Q: What does HSE06 give for the (100) facet of MoNb₅Ti₂ in I4/mmm, #139 (11.4 Å thick layer)?
A: The electron work function is 4.68 eV.

Q: What does GGA-PBEsol give for a (10-10) film of TiCu2 (about 7 Å thick, with Ag for the outermost Cu)?
A: The electronic density of states near the Fermi level (within about 0.2 eV) is 0.990 states/eV per atom.

Q: What does HSE06 give for NiNbZrSi₂ in C2/m, #12?
A: The calculated band gap is 0.00 eV.

Task: estimate the r²SCAN result for a cadmium atom occupying an indium lattice site (site 2 of 2) in ordered In₀.₅Ga₀.₅Sb in R3m, #160 (sublattice concentration 1/8).
Answer: electronic density of states near the Fermi level (within about 0.4 eV) 0.146 states/eV per atom

Task: estimate the PET-OMat-S (machine-learned potential) result for SnIn₃Au₁₀Co₂ in Cm, #8.
Answer: volume 18.2 A^3/atom

Task: estimate the r²SCAN result for Ag₄Pt₂Cu₃ in Fmm2, #42.
Answer: electronic density of states near the Fermi level (within about 0.4 eV) 0.338 states/eV per atom and ΔH_mix relative to Pt₅Ag₄ (I4/mmm) and Cu₅Ag₄ (I4/mmm) -48.65 meV per atom

Q: What does HSE06 give for the (110) facet of AuCsSe₃ in C2/c, #15 (11.0 Å thick layer)?
A: The calculated band gap is 2.33 eV.

Task: estimate the r²SCAN+SOC result for the (11-20) surface of BaSrAg2Zn2 in P-3m1 (9.2 Å film) (remark: doubtful).
Answer: electronic density of states near the Fermi level (within about 0.2 eV) 0.501 states/eV per atom

Task: estimate the HSE06 result for the (11-20) surface of AgCu3Ni2Sn2 in R-3m (8.6 Å film).
Answer: electronic density of states near the Fermi level (within about 0.2 eV) 0.312 states/eV per atom

Task: estimate the r²SCAN result for a tin atom occupying an indium lattice site (site 1 of 7) in In₇As₂Sb₅ in P1, #1 (sublattice concentration 1/14).
Answer: a-axis lattice constant 4.572 Å, cell length b 10.19 Å, c lattice constant 11.18 Å, average bond length at the dopant site (4 nearest neighbors) 2.856 Å and ΔV_atom/V_atom 0.919 %

Task: estimate the r²SCAN result for a neutral Pt vacancy in β-PtO2 in Pnnm (24-atom cell).
Answer: net μ_spin per cell 4 μ_B and maximum local spin moment 0.338 μ_B

Experiment gives V2O3 (R-3c) a formation enthalpy of -1210 kJ/mol (298 K).
Q: What does LDA give for vanadium trioxide in C2/m, #12 (remark: doubtful: it includes the strain energy of another functional's geometry)?
A: The formation energy is -2.64 eV per atom.